Simulation summary

We ran LDA on tetragonal I2PPd16Sb (I-4) (remark: doubtful: it includes the strain energy of another functional's geometry) and found that its E_mix (ref. Pd8PI and Pd8SbI, both P-4) is 7.271 meV/atom.